Mn2Ni4AlSi (space group P4/mmm) / r2SCAN meta-GGA / average volume per atom: 11.7 Å^3/atom
iron(II) chromate (space group Cmcm) / r2SCAN+U / average volume per atom: 11.9 Å^3/atom
Au4I3Cl (space group Pmm2) / HSE06 hybrid DFT / theoretical smallest valence-to-conduction band separation at the same k-point: 2.65 eV
RbMnF4 (space group P4/mbm), transition: Curie / r2SCAN+U fit to orders, Monte Carlo / TC (energy-mapping method): 94 K